Compound & Space group & System & Functional & Remark & Result \\
\hline
tetragonal Cd$_4$Se$_5$Sn & I-4 & - & GGA-PBEsol & doubtful & harmonic average of the effective mass of holes over crystal directions 4.708 m_0 \\
orthorhombic SSeTi & I2$_1$2$_1$2$_1$ & uniaxial strain ε = +1% along [010] & r²SCAN & - & harmonic average of the effective mass of holes over crystal directions 1.010 m_0; E(ε) − E(0) 0.034 meV/atom; σ$_{uniaxial}$ (tensile > 0) 0.153 GPa \\
monoclinic CdISbSe$_2$ & C2/m & - & GGA-PBEsol & doubtful & harmonic average of the effective mass of holes over crystal directions 0.842 m_0 \\
orthorhombic BaMo$_2$O$_{11}$Se$_2$ & Cmc2$_1$ & under biaxial strain of +1.5% in the (010) plane & optB88-vdW & doubtful & harmonic average of the effective mass of holes over crystal directions 5.324 m_0 \\